First-principles data

Compound & Space group & Case & Method & Remark & Result \\
\hline
Cs$_{2}$HPbSb (010) & P2$_{1}$/m, monoclinic & 11.6 Å film & DFT-PBEsol & - & surface energy 0.32 J/m² \\
HfTiPd4Al2 & P-6m2 & (11-20) surface, 6.3 Å film & hybrid DFT (HSE06) & - & density of states within about 0.2 eV of the Fermi level 0.637 states/eV per atom \\
Au$_{2}$BiMg (110) & P4/mmm, tetragonal & 4.8 Å film & r²SCAN+D4 & - & density of states within about 0.2 eV of the Fermi level 0.459 states/eV per atom \\
ordered FrBr$_{0.8}$I$_{0.2}$ & Immm, orthorhombic & - & r²SCAN+D3(BJ) & - & calculated band gap 4.00 eV \\
Cl$_{4}$Mg$_{4}$SeTe & C2/m, monoclinic & - & r²SCAN+D3(BJ) & - & hole mass (harmonic mean over directions) 0.411 m_e; shear modulus (Hill average) 19.16 GPa; Young's modulus (Hill average) 47.68 GPa; energy of mixing from Mg2TeCl2 and Mg2SeCl2 in the P-3m1 structure 14.65 meV/atom; Poisson's ratio (Hill average) 0.244 \\
GeS$_{5}$Se$_{5}$Sn$_{4}$ & Cm, monoclinic & atomically thin sheet, 2 layers & rVV10 & - & cleavage energy 0.40 J/m² \\
Ca$_{3}$MgO$_{4}$ & Pmmm, orthorhombic & neutral Mg-site vacancy (V$_\text{Mg}$), 32-atom cell & DFT-PBEsol & doubtful: the moment doesn't fit the electron count, so bands are partly filled on this k-mesh & net spin moment of the cell 1.779 μB; largest spin moment on one atom 0.226 μB \\
WRh3 & I4/mmm & - & DFT-PBEsol & - & bulk modulus 317 GPa \\
BrMgSbSe$_{2}$ & - & thin (110)-oriented layer, about 11 Å thick (on the ordered crystal's own axes), with I for the outermost Br & hybrid DFT (HSE06) & - & ionization energy 6.22 eV \\
Ta$_{8}$Ti (100) & I4/mmm, tetragonal & 14.7 Å film & PET-MAD-S 1.6 (machine-learned potential) & - & surface energy 2.81 J/m² \\
Au$_{2}$MgSc$_{2}$ & P4/mbm, tetragonal & - & PET-OMat-S (machine-learned potential) & - & elastic constant C44 39.57 GPa; Poisson's ratio (Hill average) 0.321; longitudinal speed of sound in a polycrystal 3.986 km/s; transverse speed of sound in a polycrystal 2.047 km/s; elastic Debye temperature 248.4 K \\
Ga$_{4}$IrPd$_{3}$Y$_{2}$ & P-4m2, tetragonal & - & rMGGAC & - & density of states within about 0.4 eV of the Fermi level 0.508 states/eV per atom \\